DFT results

α-cristobalite SiO2(101) slab with single (Q3) silanols at a coverage of 4.9 nm⁻², C atom (in C8H22HfN3; bonded to 2 H, N and C; one of 4 alike) of the adsorbed product of the step O-Hf(NEt2)3* + NH3 → O-Hf(NH2)(NEt2)2* + HNEt2 (earlier: Hf(NEt2)4 binds at O-H and loses NEt2 as HNEt2), coverage 0.61 × 10¹⁴ cm⁻² / HSE06 ΔSCF on r2SCAN+rVV10 geometries (remark: its lab check passed, but had no case like this; the product may have lower forms) / core-level C 1s binding energy (from the vacuum level of the adsorbate-free surface, calibrated to one measured line): 290.78 eV
hydroxylated m-HfO2(-111) slab with 2.3 singly coordinated and 2.3 bridge-bonded OH groups per nm² of surface, C atom (bonded to O and W, and to O of the surface) of intact adsorbed W(CO)6, coverage 0.76 × 10¹⁴ cm⁻² / PBEsol ΔSCF on r2SCAN+rVV10 geometries (remark: its lab check passed, but had no case like this; a bond of the surface opens; less sure, as electrons probably drifted into a level that the hole pulls down) / core-level C 1s binding energy (from the vacuum level of the adsorbate-free surface, calibrated to one measured line): 292.23 eV
bare Ru(0001) surface, C atom (bonded to H and 2 C, and to 2 Ru of the surface) of intact adsorbed (benzene)(1,3-cyclohexadiene)ruthenium, coverage 0.99 × 10¹⁴ cm⁻² / RPBE ΔSCF on r2SCAN+rVV10 geometries (remark: its lab check passed, but had no case like this; partly dissociated, with a bond stretched by over 18%; at best metastable, as a reacted form is lower) / core-level C 1s binding energy (from the Fermi level, calibrated to one measured line): 284.67 eV
hydroxylated α-Al2O3 (0001) facet with bridge-bonded OH at a surface concentration of 15.3/nm², C atom (in C8H11O2Si; bonded to 2 C and Si) of the adsorbed product of the step O-H* + SiPh(OMe)3 → O-SiPh(OMe)2* + MeOH, coverage 0.73 × 10¹⁴ cm⁻² / r2SCAN ΔSCF on r2SCAN+rVV10 geometries (remark: its lab check passed, but had no case like this; the product may have lower forms) / core-level C 1s binding energy (from the vacuum level of the adsorbate-free surface, calibrated to one measured line): 288.79 eV